[r2SCAN meta-GGA] O-vacancy defect in a-InGaZnO₄ cooled at 270 K ps⁻¹, site average, O bonded to 2×Ga + 1×Zn (remark: a learned potential made the glass; not checked against measurements): energy offset from the mean O site, q = +2 = 0.23 eV
[HSE06 on r²SCAN+rVV10 geometries] cation–anion co-doped tetragonal Hf₀.₅Zr₀.₅O₂ (P42/nmc) with La on 12.5% of cation sites and F on 6.25% of anion sites, cell and ions relaxed to zero stress, single Hf₁₄Zr₁₄La₄O₆₀F₄ SQS cell (remark: not checked against measurements; the tetragonal cell is distorted, and is tetragonal only on average): calculated E_gap (counting any defect levels) = 5.7 eV